crystal & symmetry & method & net moment [μB per atom] \\
\hline
Lu$_{2}$HgS$_{4}$ & Fd$\bar{3}$m, cubic & r2SCAN meta-GGA & 0.00 \\